Simulation summary

* L12 AlCu3 (Pm-3m), at 3 GPa: HSE (remark: without LO-TO splitting) highest optical phonon frequency at Γ 295 cm^-1
* NaCaLuH6 (P-6): AK13 calculated lowest direct band-gap energy E_dir 5.286 eV